Compound, Symmetry, Theory, Calculated bandgap energy [eV]
monoclinic La4SiAsTe2, No. 10, r2SCAN+rVV10, 0.00